First-principles data

Crystal; Space group; Case; Method; Remark; Phonon heat conductivity at a temperature of 200 K [W/m-K]; Phonon heat conductivity at a temperature of 400 K [W/m-K]; Phonon heat conductivity at a temperature of 600 K [W/m-K]
diamond-cubic Ge; Fd-3m; S on Ge's site, neutral, 1e20 defects/cm³; PBEsol (partly with r2SCAN force constants) + T-matrix and Boltzmann transport; "the same calculation in r2SCAN missed its lab check; rough, as its electronic state depends on the k-points; the host's gap nearly or wholly closes in this functional; the force constants are rough"; 41.7; 23.9; 16.5
c-silicon; -; substitutional fluorine (FSi), q = +1, F relaxed off-site, no electron–phonon scattering, defect density 1e20 cm⁻³; HSE06 (partly with r2SCAN force constants) + T-matrix and Boltzmann transport; "the same calculation in r2SCAN missed its lab check on dopants that give free carriers; from a small supercell, whose images affect the defect strongly; rough, as an atom is too loosely held to be harmonic; rough, as it relaxed to another structure than r2SCAN's; that move may be an artifact of one k-point; rough, as its distortion may be an artifact of one k-point"; 35.8; 27.5; 22.4
zinc-blende Ge0.5Si0.5; -; substitutional selenium on the germanium site (SeGe), modeled as ordered, spin-1/2 defects of charge +1 at 1 × 10²⁶ m⁻³, scattering by free carriers omitted; r2SCAN + T-matrix and Boltzmann transport; "this method missed its lab check on dopants that give free carriers; leaves out scattering by the defect's spin or reorientation; the real, disordered material conducts heat much less well"; 52.4; 32.6; 25.0
cubic diamond (carbon); -; zinc interstitial (Zn_{i}), defects of charge +2 at 1 × 10²⁰ cm⁻³, no scattering by free electrons or holes; r2SCAN + T-matrix and Boltzmann transport; "this method missed its lab check on dopants that give free carriers; may not be converged in the phonon mesh"; 383; 295; 288
alpha-aluminum oxide; R-3c; substitutional antimony on the aluminum site (SbAl), direction-averaged, at a neutral defect density of 1e20 cm^-3; r2SCAN + T-matrix and Boltzmann transport; "this method missed its lab check; may not be converged in the phonon mesh"; 41.9; 20.3; 14.1
indium gallium zinc oxide (ZnInGaO4); R3m; substitutional vanadium on the indium site, orientationally averaged, ordered configuration, 1×10²⁰ cm⁻³ defects in the +2 charge state, without scattering by free carriers; PBEsol (partly with r2SCAN force constants) + T-matrix and Boltzmann transport; "the same calculation in r2SCAN missed its lab check on dopants that give free carriers; the defect's scattering is probably a little low; the change in the bonds probably reaches beyond the atoms calculated; the real, disordered material conducts heat much less well"; 26.7; 12.8; 8.52
4H-silicon carbide; -; substitutional vanadium on the carbon site, 4H polytype, C k site, charge state +3, off-site V resembling an interstitial-vacancy pair, free-carrier scattering neglected, defect concentration 1×10²⁰ cm⁻³, directionally averaged; r2SCAN + T-matrix and Boltzmann transport; "this method missed its lab check on dopants that give free carriers; the defect's scattering is probably a little low"; 249; 109; 76.0
wurtzite aluminum nitride; P63mc; substitutional hydrogen on the nitrogen site (HN), charge state -1, 1 unpaired electron, off-center H, resembling a vacancy-interstitial pair, phonon-carrier scattering neglected, defect concentration 1×10²⁰ cm⁻³, directionally averaged; PBEsol (partly with r2SCAN force constants) + T-matrix and Boltzmann transport; "the same calculation in r2SCAN missed its lab check on dopants that give free carriers; the defect's scattering is probably a little low; leaves out scattering by the defect's spin or reorientation; the change in the bonds probably reaches beyond the atoms calculated; from a small supercell, whose images affect the defect strongly"; 139; 84.3; 63.3
beta-gallium(III) oxide; C2/m; substitutional titanium on the gallium site (TiGa), 1×10²⁰ defects per cm³ on octahedral gallium sites, each of charge +1, ignoring scattering by free electrons and holes, mean over crystal directions; PBEsol (partly with r2SCAN force constants) + T-matrix and Boltzmann transport; "the same calculation in r2SCAN missed its lab check on dopants that give free carriers; the defect's scattering is probably a little low; the change in the bonds probably reaches beyond the atoms calculated"; 26.6; 11.8; 7.67
zinc-blende gallium(III) arsenide; -; vacancy on the As sublattice, defects of charge +3 at 1 × 10²⁰ cm⁻³, no scattering by free electrons or holes; r2SCAN + T-matrix and Boltzmann transport; "this method missed its lab check on dopants that give free carriers; the defect's scattering is probably a little low; a lower structure may have been missed; this charge state may not be the stable one"; 20.4; 13.1; 9.89
zinc-blende AlAs; F-43m; Mo on Al's site, charge +1, 2 unpaired electrons, no free-carrier scattering, 1e20 defects/cm³; HSE06 (partly with r2SCAN force constants) + T-matrix and Boltzmann transport; "the same calculation in r2SCAN missed its lab check on dopants that give free carriers; the defect's scattering is probably a little low; leaves out scattering by the defect's spin or reorientation"; 55.3; 32.3; 23.2